Computed values

| compound | method | remark | result | measured |
|---|---|---|---|---|
| Y/InP(110) contact | r2SCAN with HSE06 band edges | this method failed a lab check: a barrier's change between two contacts on one III–V crystal; this method failed a lab check: a barrier's change between two nitrides or other such compounds on Si or Ge | n-SBH -0.180 eV; p-SBH 1.52 eV | - |
| cubic Si(100) contacted by C15 NdMg2(100) | r2SCAN+rVV10 with HSE06 band edges | this method failed a lab check: a barrier's change between two metals on one substrate; 4f levels left out | n-SBH 0.256 eV; p-SBH 0.860 eV | - |
| orthorhombic FeP2(010) contacted by orthorhombic Pt3Ge2(001) | r2SCAN+rVV10 with HSE06 band edges | this method failed a lab check: a barrier's change between two metals on one substrate | n-SBH 0.334 eV; p-SBH 1.28 eV | - |
| rhombohedral NaInSe2(11-20) contacted by monoclinic TaSe3(10-2), coincidence cell 2 | r2SCAN+rVV10 with HSE06 band edges | this method failed a lab check: a barrier's change between two metals on one substrate | n-SBH 1.06 eV; p-SBH 0.724 eV | - |
| fluorite CaF2(111) contacted by orthorhombic PdGe(111) | r2SCAN+rVV10 with HSE06 band edges | this method failed a lab check: a barrier's change between two metals on one substrate | n-SBH 3.69 eV; p-SBH 5.80 eV | - |
| trigonal Ge2Sb2Te5(0001) contacted by D0a TaNi3(001) | r2SCAN+rVV10 with HSE06 band edges | this method failed a lab check: a barrier's change between two metals on one substrate | n-SBH 0.116 eV; p-SBH 0.217 eV | - |
| orthorhombic AlInN2(100) [wurtzite (11-20)] contacted by tetragonal HfSiS(001) | r2SCAN+rVV10 with HSE06 band edges | this method failed a lab check: a barrier's change between two metals on one substrate | n-SBH 1.69 eV; p-SBH 0.827 eV | - |
| Sr0.8Hf0.2O1.2 on 4H-SiC | r2SCAN with hybrid band edges | a learned potential made the glass; this method failed a lab check: barrier for electrons | electron tunneling barrier -0.286 eV | - |
| Cu(001) on ZrO2(111) (baddeleyite structure) | r2SCAN+rVV10 with HSE06 band edges | - | n-SBH 1.27 eV | Cu on ZrO2: Schottky barrier for electrons 3.25 eV (ALD film on (100) Si, internal photoemission) |
| rhombohedral Ca2Pt3O8(0001) contacted by hexagonal TiB2(0001) | r2SCAN+rVV10 with HSE06 band edges | this method failed a lab check: a barrier's change between two metals on one substrate | n-SBH 1.63 eV; p-SBH 1.33 eV | - |
| rock-salt MgO(100) contacted by rhombohedral Pt3Te4(0001) | r2SCAN+rVV10 with HSE06 band edges | this method failed a lab check: a barrier's change between two metals on one substrate | n-SBH 4.67 eV; p-SBH 2.02 eV | - |
| orthorhombic Gd3GaO6(110) contacted by fcc Cu(100) | r2SCAN+rVV10 with HSE06 band edges | this method failed a lab check: a barrier's change between two metals on one substrate; 4f levels left out | n-SBH 2.09 eV; p-SBH 3.24 eV | - |